Calculated properties

a-InGaZnO₄ at a low density of 5.53 g/cm³, O atom (bonded to 1 In, 1 Ga and 1 Zn; 3.07 Å from the defect) at interstitial H (charge -1; as H on metal; nearest metals Zn at 1.7 Å, Ga at 1.8 Å, Zn at 2.2 Å, Ga at 2.9 Å and Ga at 3.1 Å)
functional: LAK on r²SCAN geometries
remark: such values missed their lab check; a learned potential made the glass; usually not the lowest form at this charge
quadrupole coupling C_Q of ¹⁷O: 3.96 MHz

amorphous oxide with a metal composition of In:Ga:Zn = 1:1:2, O atom (bonded to 2 In, 1 Ga and 2 Zn; 3.29 Å from the defect) at an O vacancy holding one H (charge -1; as H on metal; the missing O was bonded to 2 Ga and 1 Zn; nearest metals In at 1.8 Å, Zn at 2.1 Å, Ga at 2.7 Å, In at 3.0 Å and Ga at 3.1 Å)
functional: r2SCAN meta-GGA
remark: such values missed their lab check; a learned potential made the glass; it may ionize in a larger cell; metals trap two of the electrons, and in HSE06 such forms are almost never as stable as charge +1
quadrupole coupling C_Q of ¹⁷O: -1.42 MHz
field-gradient asymmetry η: 0.88

amorphous In-Ga-Zn oxide (In:Ga:Zn = 2:1:1), O atom (bonded to 2 In and 1 Ga; to 3 In and 1 Ga without the defect; 2.81 Å from the defect) at interstitial H (charge -1; as a hydroxyl; nearest metals In at 2.6 Å, In at 2.6 Å, Ga at 2.6 Å, In at 3.0 Å and In at 3.1 Å)
functional: r2SCAN meta-GGA
remark: such values missed their lab check; a learned potential made the glass; it may ionize in a larger cell; metals trap two of the electrons, and in HSE06 such forms are almost never as stable as charge +1; includes a lasting rearrangement of the glass
quadrupole coupling C_Q of ¹⁷O: -3.66 MHz
field-gradient asymmetry η: 0.64

amorphous oxide with a metal composition of In:Ga:Zn = 1:2:1, O atom (bonded to 2 Ga and 1 Zn; 2.52 Å from the defect) at interstitial H (charge -1; as H on metal; nearest metals Ga at 1.6 Å, Zn at 2.1 Å, Ga at 2.7 Å, Ga at 3.1 Å and Ga at 3.2 Å)
functional: HSE06 on r²SCAN geometries
remark: such values missed their lab check; a learned potential made the glass; usually not the lowest form at this charge; includes a lasting rearrangement of the glass
quadrupole coupling C_Q of ¹⁷O: 5.26 MHz

amorphous oxide with a metal composition of In:Ga:Zn = 5:1:6, O atom (bonded to 4 Zn; 2.95 Å from the defect) at an O vacancy holding one H (charge -1; as H on metal; the missing O was bonded to 2 In and 2 Zn; nearest metals In at 1.6 Å, In at 1.9 Å, In at 2.5 Å, Zn at 2.5 Å and Zn at 2.8 Å)
functional: r2SCAN meta-GGA
remark: such values missed their lab check; a learned potential made the glass; it may ionize in a larger cell; metals trap two of the electrons, and in HSE06 such forms are almost never as stable as charge +1; includes a lasting rearrangement of the glass
quadrupole coupling C_Q of ¹⁷O: -3.76 MHz
field-gradient asymmetry η: 0.57

amorphous Ga-Zn-O with Ga:Zn = 1:5, O atom (bonded to 1 Ga and 2 Zn at 1.78 to 1.91 Å), undefected host, quenched structure no. 1
functional: HSE06 on r²SCAN geometries
remark: such values missed their lab check; a learned potential made the glass
quadrupole coupling C_Q of ¹⁷O: 4.62 MHz

amorphous In-Zn oxide (In:Zn = 1:3), O atom (bonded to 2 In and 2 Zn at 1.99 to 2.26 Å), defect-free, quenched sample 3
functional: LAK on r²SCAN geometries
remark: such values missed their lab check; a learned potential made the glass
quadrupole coupling C_Q of ¹⁷O: 2.77 MHz

amorphous In-Zn-O with In:Zn = 1:1, O atom (bonded to 2 In and 2 Zn at 1.97 to 2.24 Å), undefected host, quenched structure no. 3
functional: LAK on r²SCAN geometries
remark: such values missed their lab check; a learned potential made the glass
quadrupole coupling C_Q of ¹⁷O: 2.01 MHz

Ga₂O₃ (amorphous), O atom (bonded to 4 Ga; 2.24 Å from the defect) at an O vacancy holding one H (charge +1; as H on metal; the missing O was bonded to 3 Ga; nearest metals Ga at 1.8 Å, Ga at 1.9 Å, Ga at 2.4 Å, Ga at 3.3 Å and Ga at 3.6 Å)
functional: LAK on r²SCAN geometries
remark: such values missed their lab check; a learned potential made the glass
quadrupole coupling C_Q of ¹⁷O: 2.40 MHz

amorphous In-Ga oxide (In:Ga = 1:5), O atom (bonded to 4 Ga at 1.87 to 2.15 Å), defect-free, quenched sample 1
functional: r²SCAN with semicore states
remark: such values missed their lab check; a learned potential made the glass
quadrupole coupling C_Q of ¹⁷O: 3.66 MHz

amorphous oxide with a metal composition of In:Ga:Zn = 4:1:1, O atom (neighbours Ga at 1.82 Å (which has 4 O), Zn at 1.85 Å (4 O), In at 2.22 Å (4 O); 3.37 Å from the defect) at an O vacancy (charge 0; the missing O was bonded to 3 In and 1 Ga; nearest metals Ga at 1.5 Å, In at 1.8 Å, In at 2.3 Å, In at 2.8 Å and In at 3.8 Å)
functional: HSE06 on r²SCAN geometries
remark: such values missed their lab check; a learned potential made the glass
quadrupole coupling C_Q of ¹⁷O: 5.94 MHz
field-gradient asymmetry η: 0.30

amorphous oxide with a metal composition of In:Ga:Zn = 1:1:4, O atom (bonded to 1 In and 3 Zn; to 1 In and 2 Zn without the defect; 3.30 Å from the defect) at interstitial H (charge +1; as a hydroxyl; nearest metals Zn at 2.3 Å, Ga at 2.4 Å, Ga at 2.7 Å, Zn at 2.8 Å and Zn at 3.2 Å)
functional: r2SCAN meta-GGA
remark: such values missed their lab check; a learned potential made the glass; includes a lasting rearrangement of the glass
quadrupole coupling C_Q of ¹⁷O: 1.70 MHz
field-gradient asymmetry η: 0.58